HSE06 on r2SCAN geometries gives a Zn atom (bonded to 4 O; 2.76 Å from the defect) at interstitial H (charge -1; as a hydroxyl; nearest metals Ga at 2.6 Å, Ga at 2.7 Å, Zn at 2.8 Å, In at 2.9 Å and In at 3.0 Å) in reduced-density amorphous InGaZnO4 (ρ = 5.53 g cm⁻³) (remark: such values missed their lab check; a learned potential made the glass; metals trap two of the electrons, and in HSE06 such forms are almost never as stable as charge +1; includes a lasting rearrangement of the glass) a ⁶⁷Zn C_Q of -26.0 MHz.